{"formula": "rutile SnO2", "case": "Cd-on-Sn substitution, charge -1, spin 1/2, about C2h symmetry, nucleus: Sn with 6 O at 1.99 to 2.08 Å, 2.04 Å from the atom with the most spin, mean of 2 alike", "xc": "PBEsol on HSE06 geometries", "remark": "the isotropic part lacks core polarization", "isotropic component of the tin-119 hyperfine tensor [MHz]": 115, "¹¹⁹Sn dipolar hyperfine coupling T (A∥ = a_iso + 2T) [MHz]": 0.94}